[HSE] hexagonal La2PdAgGe2 (space group P-6m2, hexagonal), neutral lanthanum vacancy (V_La), supercell of 24 atoms: density of electronic states g(E) within roughly 0.4 eV on either side of the Fermi level = 0.610 states/eV per atom
[HISS] tetragonal Au3Cu2 (space group I4/mmm, tetragonal), iron dopant on a copper site (Fe_Cu), substitution level 1/10: density of electronic states g(E) within roughly 0.4 eV on either side of the Fermi level = 0.237 states/eV per atom, spin polarization ratio near the Fermi energy = -11.19 %, net magnetic moment of the simulation cell (spin only) = 3.353 μB, largest atomic spin magnetic moment = 3.287 μB
[HISS] tetragonal Pd3Al (space group P4/mbm, tetragonal), zinc dopant on an aluminum site (Zn_Al), substitution level 1/8: density of electronic states g(E) within roughly 0.4 eV on either side of the Fermi level = 0.286 states/eV per atom
[DFT-LDA] Ti2VAu (space group P42/mmc): density of electronic states g(E) within roughly 0.4 eV on either side of the Fermi level = 1.053 states/eV per atom
[r2SCAN+SOC] Hf3TiAl8 (space group R3m), Zr substituting for Hf (next to 12 Al, 1 Hf and 3 Ti), 1 in 12: density of electronic states g(E) within roughly 0.4 eV on either side of the Fermi level = 0.355 states/eV per atom
[DFT-LDA] orthorhombic Y2Cu3InGa4 (space group C222, orthorhombic), tin dopant on a gallium site (Sn_Ga) (site 1 of 3), substitution level 1/12: density of electronic states g(E) within roughly 0.4 eV on either side of the Fermi level = 0.351 states/eV per atom
[GGA-PBEsol] L11 PtCu, lithium dopant on a copper site (Li_Cu), substitution level 1/16: density of electronic states g(E) within roughly 0.4 eV on either side of the Fermi level = 0.529 states/eV per atom
[GGA-PBEsol] Ta2Nb (space group I4/mmm), neutral O interstitial, 27-atom cell: density of electronic states g(E) within roughly 0.4 eV on either side of the Fermi level = 1.115 states/eV per atom
[MS-PBEl] monoclinic In4GaTe3Se2 (space group C2/m, monoclinic): density of electronic states g(E) within roughly 0.4 eV on either side of the Fermi level = 0.434 states/eV per atom
[BEEF-vdW] tetragonal MoPd4 (space group I4/m, tetragonal), neutral interstitial hydrogen (H_i), supercell of 30 atoms: density of electronic states g(E) within roughly 0.4 eV on either side of the Fermi level = 0.760 states/eV per atom
[HSE] Mo4Cr3 (space group I4/mmm), W substituting for Cr (8-fold site), 1 in 15: density of electronic states g(E) within roughly 0.4 eV on either side of the Fermi level = 0.499 states/eV per atom
[GGA-PBEsol] Pd3Pb (space group R-3m): density of electronic states g(E) within roughly 0.4 eV on either side of the Fermi level = 0.452 states/eV per atom